Simulation summary

With AM05, we obtain for Cd₃HgS₄ in P4̄3m a ΔH_mix relative to CdS (F4̄3m) and HgS (F4̄3m) of 1.141 meV/atom.